Simulation summary

Task: estimate the r2SCAN+rVV10 result for the (100) surface of ZnAl2Se4 (I-4).
Answer: semilocal ionisation energy 7.09 eV and semilocal electron affinity 4.19 eV